First-principles data

| Crystal | System | Theory | Remark | Result |
|---|---|---|---|---|
| Si-I | Se at a substitutional site complexed with Pt at a substitutional site (SeSi–PtSi), spin magnetic moments of 0 and 1 μB in charge states +2 and +1, respectively | HISS | such values missed their lab check | vertical emission energy for recombination of a conduction band electron with the defect in charge state +2 0.88 eV; Franck-Condon photoionization energy for electron release from charge +1 1.17 eV; vertical optical emission energy, defect to valence band, charge +1 before capture 0.25 eV; vertical photoionization energy for hole emission from charge state +2 0.54 eV |
| rhombohedral perovskite LaAlO3 | Sr-on-La substitution (SrLa), spin magnetic moments of 1 and 0 μB in charge states 0 and -1, respectively | HSE06 | such energies were too low in their lab check | vertical emission energy for recombination of a conduction band electron with the defect in charge state 0 4.28 eV; vertical photoionization energy for hole emission from charge state 0 1.19 eV |